{"compound": "O5 Si1 W1", "space_group": "C2/c, no. 15", "system": "boron-on-silicon substitution, 1/4 substitution", "method": "DFT (PBEsol)", "total spin magnetic moment of the cell [μ_B]": 0.995, "maximum site-projected spin moment [μ_B]": 0.097}
{"compound": "orthorhombic MgSiN2", "space_group": "Pna2_1, no. 33", "system": "molybdenum-on-magnesium substitution, 1/8 substitution", "method": "DFT (PBEsol)", "total spin magnetic moment of the cell [μ_B]": 2, "maximum site-projected spin moment [μ_B]": 1.030}
{"compound": "Cd3 O7 Zn4", "space_group": "Cm, no. 8", "system": "neutral cadmium-site vacancy (site 1 of 3), 28-atom simulation cell", "method": "r2SCAN meta-GGA", "total spin magnetic moment of the cell [μ_B]": 1.977, "maximum site-projected spin moment [μ_B]": 0.433}
{"compound": "Al2 Cd1 O6 Sn1", "space_group": "R3, no. 146", "system": "neutral cadmium-site vacancy, 40-atom simulation cell", "method": "PBEsol+SOC", "total spin magnetic moment of the cell [μ_B]": 1.999, "maximum site-projected spin moment [μ_B]": 0.284, "magnitude of the largest atomic orbital magnetic moment [μ_B]": 0.004}
{"compound": "Mn1 P4", "space_group": "Cc, no. 9", "system": "iron-on-manganese substitution (site 2 of 2), 1/8 substitution", "method": "WC", "total spin magnetic moment of the cell [μ_B]": 1, "maximum site-projected spin moment [μ_B]": 0.642}
{"compound": "Bi2 Cu1 Fe1 O6", "space_group": "R3, no. 146", "system": "neutral copper-site vacancy, 40-atom simulation cell", "method": "r2SCAN meta-GGA", "remark": "not the ground state; doubtful", "total spin magnetic moment of the cell [μ_B]": 11, "maximum site-projected spin moment [μ_B]": 3.655}
{"compound": "ilmenite CdSnO3", "space_group": "R-3, no. 148", "system": "yttrium-on-tin substitution, 1/8 substitution", "method": "r2SCAN meta-GGA", "total spin magnetic moment of the cell [μ_B]": 1, "maximum site-projected spin moment [μ_B]": 0.103}
{"compound": "Cl2 Co3 O10 Se4", "space_group": "C2/m, no. 12", "system": "copper-on-cobalt substitution (site 2 of 2), 1/6 substitution", "method": "MVS", "total spin magnetic moment of the cell [μ_B]": 16, "maximum site-projected spin moment [μ_B]": 2.772}
{"compound": "wurtzite MgTe", "system": "phosphorus-on-magnesium substitution, 1/24 substitution", "method": "WC", "total spin magnetic moment of the cell [μ_B]": 1, "maximum site-projected spin moment [μ_B]": 0.551}
{"compound": "In2 O6 V1 Zn1", "space_group": "P1, no. 1", "system": "fluorine-on-oxygen substitution (site 3 of 6), 1/18 substitution", "method": "r2SCAN+D3(BJ)-ATM", "total spin magnetic moment of the cell [μ_B]": 4, "maximum site-projected spin moment [μ_B]": 1.598}
{"compound": "hexagonal WO3", "space_group": "P6/mmm, no. 191", "system": "manganese-on-tungsten substitution, 11.1% Mn doping", "method": "r2SCAN meta-GGA", "total spin magnetic moment of the cell [μ_B]": 5, "maximum site-projected spin moment [μ_B]": 2.432}
{"compound": "CaV2O5", "space_group": "P21/m", "system": "Hf substituting for Ca, 1 in 4", "method": "vdW-DF-cx", "total spin magnetic moment of the cell [μ_B]": 0.077, "maximum site-projected spin moment [μ_B]": 1.314}
{"compound": "Ga1 Ni1 Ta1", "space_group": "F-43m, no. 216", "system": "neutral gallium-site vacancy, 24-atom simulation cell", "method": "r2SCAN meta-GGA", "remark": "doubtful: the moment doesn't fit the electron count, so bands are partly filled on this k-mesh", "total spin magnetic moment of the cell [μ_B]": 1.281, "maximum site-projected spin moment [μ_B]": 0.151}
{"compound": "La2 Lu3 O9 Y1", "space_group": "P3m1, no. 156", "system": "strontium-on-lutetium substitution (site 2 of 3), 1/9 substitution", "method": "r2SCAN meta-GGA", "total spin magnetic moment of the cell [μ_B]": 1, "maximum site-projected spin moment [μ_B]": 0.174}
{"compound": "Cs3 H5 Mg1", "space_group": "I4/mcm, no. 140", "system": "silver-on-magnesium substitution, 1/4 substitution", "method": "r2SCAN meta-GGA", "remark": "doubtful: the moment doesn't fit the electron count, so bands are partly filled on this k-mesh", "total spin magnetic moment of the cell [μ_B]": 0.891, "maximum site-projected spin moment [μ_B]": 0.205}
{"compound": "Se4 V1 Zr1", "space_group": "P2/m, no. 10", "system": "arsenic-on-selenium substitution (next to 1 V and 2 Zr), 12.5% As doping", "method": "HSE06+D3(BJ)", "total spin magnetic moment of the cell [μ_B]": 1.984, "maximum site-projected spin moment [μ_B]": 1.750}
{"compound": "Cd2 O7 P2", "space_group": "P-1, no. 2", "system": "neutral phosphorus-site vacancy (site 1 of 2), 44-atom simulation cell", "method": "DFT-LDA", "total spin magnetic moment of the cell [μ_B]": 1, "maximum site-projected spin moment [μ_B]": 0.382}
{"compound": "K2LaO6I", "space_group": "Fm-3m", "system": "N substituting for O, 16.7% N", "method": "r2SCAN+D3(BJ)", "total spin magnetic moment of the cell [μ_B]": 1, "maximum site-projected spin moment [μ_B]": 0.569}
{"compound": "Ba2 La1 Nb1 O6", "space_group": "R-3, no. 148", "system": "titanium-on-niobium substitution, 1/4 substitution", "method": "r2SCAN meta-GGA", "total spin magnetic moment of the cell [μ_B]": 1, "maximum site-projected spin moment [μ_B]": 0.131}
{"compound": "Cs1 Na2 Rb1 Se2", "space_group": "P4mm, no. 99", "system": "neutral rubidium-site vacancy, 24-atom simulation cell", "method": "AM05", "remark": "doubtful: the moment doesn't fit the electron count, so bands are partly filled on this k-mesh", "total spin magnetic moment of the cell [μ_B]": 0.741, "maximum site-projected spin moment [μ_B]": 0.111}
{"compound": "Ba1 O3 Ti1", "space_group": "Amm2, no. 38", "system": "cesium-on-barium substitution, 1/8 substitution", "method": "r2SCAN meta-GGA", "remark": "doubtful", "total spin magnetic moment of the cell [μ_B]": 0.333, "maximum site-projected spin moment [μ_B]": 0.026}
{"compound": "Co1 Ni5 Pt6", "space_group": "P4/mmm, no. 123", "system": "neutral cobalt-site vacancy, 48-atom simulation cell", "method": "SOGGA", "remark": "doubtful", "total spin magnetic moment of the cell [μ_B]": 28.71}
{"compound": "Nb1 O5 Ta1", "space_group": "Cc, no. 9", "system": "neutral niobium-site vacancy, 28-atom simulation cell", "method": "DFT (PBEsol)", "total spin magnetic moment of the cell [μ_B]": 3, "maximum site-projected spin moment [μ_B]": 0.734}
{"compound": "LiSr4Fe3O12", "space_group": "Im-3m", "system": "neutral Sr vacancy, 40-atom cell", "method": "HSE12s", "total spin magnetic moment of the cell [μ_B]": 26, "maximum site-projected spin moment [μ_B]": 3.447}
{"compound": "B3 BeTe", "system": "silicon-on-tellurium substitution, 1/27 substitution", "method": "r2SCAN meta-GGA", "remark": "doubtful", "total spin magnetic moment of the cell [μ_B]": 2}
{"compound": "alpha-P3N5", "space_group": "C2/c", "system": "S substituting for N (site 3 of 3), 1 in 30", "method": "DFT-LDA", "total spin magnetic moment of the cell [μ_B]": 1, "maximum site-projected spin moment [μ_B]": 0.166}
{"compound": "MoO3-II", "space_group": "P2_1/m, no. 11", "system": "bismuth-on-molybdenum substitution, 12.5% Bi doping", "method": "PBEsol+SOC", "total spin magnetic moment of the cell [μ_B]": 1, "magnitude of the largest atomic orbital magnetic moment [μ_B]": 0.008}
{"compound": "SrLaAgSTe2", "space_group": "Cmcm", "system": "Sb substituting for Te, 1 in 12", "method": "DFT (PBEsol)", "remark": "doubtful", "total spin magnetic moment of the cell [μ_B]": 0.228, "maximum site-projected spin moment [μ_B]": 0.055}
{"compound": "wolframite-type ScTaO4", "system": "nickel-on-tantalum substitution, 1/4 substitution", "method": "DFT (PBEsol)", "total spin magnetic moment of the cell [μ_B]": 1, "maximum site-projected spin moment [μ_B]": 0.266}
{"compound": "KVCl6", "space_group": "F-43m", "system": "neutral K vacancy, 32-atom cell", "method": "r2SCAN-L", "remark": "doubtful", "total spin magnetic moment of the cell [μ_B]": 1}
{"compound": "Bi1 F6 Tl1", "space_group": "R-3, no. 148", "system": "tin-on-bismuth substitution, 1/4 substitution", "method": "r2SCAN meta-GGA", "total spin magnetic moment of the cell [μ_B]": 1, "maximum site-projected spin moment [μ_B]": 0.134}
{"compound": "Cr1 In1 O2", "space_group": "R-3m, no. 166", "system": "nickel-on-chromium substitution, 1/7 substitution", "method": "r2SCAN meta-GGA", "remark": "doubtful: the moment doesn't fit the electron count, so bands are partly filled on this k-mesh", "total spin magnetic moment of the cell [μ_B]": 19.33, "maximum site-projected spin moment [μ_B]": 2.531}